Calculations on AsEt3 adsorbed on hydroxylated α-Al2O3(0001), with 15.3 bridging OH per nm² (adsorbed as the whole molecule, 0.73 per square nanometre) with r2SCAN+rVV10 yield a closest nonbonded contact between adsorbate As and surface H of 2.59 angstrom.